{"formula": "NbTa₁₀(001) surface", "sg": "C2/m, No. 12", "case": "14.2 Å thick", "xc": "HSE12s", "work function [eV]": 3.7}
{"formula": "nickel(IV) oxide", "case": "Cl_O defect in a sheet, sublattice concentration 1/24", "xc": "DFT-r2SCAN", "remark": "doubtful", "work function [eV]": 7.1}